{"formula": "amorphous Si₃N₄ with 4.3 NH₂ and 4.3 NH per 100 Å² of surface", "case": "reaction N-H* + SiMe2(nBu)(NMe2) → N-SiMe2(nBu)* + HNMe2 (SiMe2(nBu)(NMe2) = butyl(dimethylamino)dimethylsilane), 2.33 nm² cell, gas at 10 Pa", "xc": "transition-state theory on r2SCAN+rVV10", "remark": "this method missed its lab check on sticking probabilities; its edge-sharing tetrahedra may be unusually reactive; one patch of a glass that a learned potential made; the slab has a lower form", "log10 of the net rate per site in s⁻¹, ignoring competing reactions (150 °C)": -11.2, "log10 of the net rate per site in s⁻¹, ignoring competing reactions (250 °C)": -9.8, "log10 of the net rate per site in s⁻¹, ignoring competing reactions (350 °C)": -8.8, "log10 of the net rate per site in s⁻¹, ignoring competing reactions (450 °C)": -8.1}
{"formula": "amorphous SiO₂ with 4.1 OH/nm²", "case": "reaction O-H* + Ru(EtCp)2 → O-Ru(EtCp)* + EtCpH (Ru(EtCp)2 = bis(ethylcyclopentadienyl)ruthenium) at a full inhibitor layer of dichlorodimethylsilane (bound by SiMe2Cl2 + H* → SiC2H6Cl* + HCl; 2.8 per nm²), less one molecule per cell,, 1.45 nm² cell, gas at 10 Pa", "xc": "transition-state theory on ωB97M-V//r2SCAN+rVV10", "remark": "not checked against measurements; one patch of a glass that a learned potential made; the slab has a lower form; with estimated vibrations", "log10 of the net rate per site in s⁻¹, ignoring competing reactions (150 °C)": -25.9, "log10 of the net rate per site in s⁻¹, ignoring competing reactions (250 °C)": -21.6, "log10 of the net rate per site in s⁻¹, ignoring competing reactions (350 °C)": -18.6}
{"formula": "amorphous Al2O3 with 7.2 OH per nm²", "case": "reaction O-H* + Ru(EtCp)2 → O-Ru(EtCp)* + EtCpH (Ru(EtCp)2 = bis(ethylcyclopentadienyl)ruthenium) at a full inhibitor layer of acetic acid (bound by AcOH + OH* → C2H3O2* + H2O; 5.4 per nm²), less one molecule per cell,, 1.11 nm² cell, gas at 10 Pa", "xc": "transition-state theory on ωB97M-V//r2SCAN+rVV10", "remark": "not checked against measurements; from a constrained structure, not a true saddle; one patch of a glass that a learned potential made; the reference layer relaxed to a lower form; the slab has a lower form; with estimated vibrations", "log10 of the net rate per site in s⁻¹, ignoring competing reactions (150 °C)": -22.2, "log10 of the net rate per site in s⁻¹, ignoring competing reactions (250 °C)": -18.4, "log10 of the net rate per site in s⁻¹, ignoring competing reactions (350 °C)": -15.8}
{"formula": "bare TiN(100)", "case": "reaction MeSH → SMe* + H* (by S-H scission, with the H going to the surface's N; MeSH = methanethiol), 1.16 nm² cell, gas at 10 Pa", "xc": "transition-state theory on rev-vdW-DF2//r2SCAN+rVV10", "remark": "this method missed its lab check on sticking probabilities; the product can fall back, so it assumes a further step that takes 1 s; with estimated vibrations", "log10 of the net rate per site in s⁻¹, ignoring competing reactions (150 °C)": -5.8, "log10 of the net rate per site in s⁻¹, ignoring competing reactions (250 °C)": -7.1, "log10 of the net rate per site in s⁻¹, ignoring competing reactions (350 °C)": -8.0, "log10 of the net rate per site in s⁻¹, ignoring competing reactions (450 °C)": -8.6}